| compound | symmetry | case | method | remark | electron affinity χ [eV] | measured |
|---|---|---|---|---|---|---|
| (001)-oriented scheelite-type WSrO4 surface | - | t_film = 8.9 Å | HSE06@PBE | - | 2.19 | - |
| (100)-oriented Zr4CAs4 surface | I4/mmm | t_film = 4.6 Å | DFT (PBEsol) | - | 3.79 | - |
| (010)-oriented SnGe2Te3 surface | Cm | t_film = 4.2 Å | DFT (PBE) | - | 4.00 | - |
| Ga3InSe4 | - | Zn at the In position (Zn_In) in a sheet, on 1 of 4 sublattice sites | r2SCAN meta-GGA | doubtful | 5.37 | - |
| (110)-oriented zinc-blende GaN surface | F-43m | t_film = 6.4 Å | HSE06 hybrid DFT | - | 3.88 | GaN (P63mc): electron affinity 4.1 eV |
| WSSe | R3m | two-dimensional (2D) nanosheet, number of layers: 1 | DFT-LDA | doubtful | 3.45 | - |
| MgCd2ZnO4 | P3m1 | (11-20) surface, 8.5 Å film | DFT (PBEsol) | - | 4.76 | - |
| MoWTe4 | - | two-dimensional (2D) nanosheet | HSEsol | - | 3.69 | - |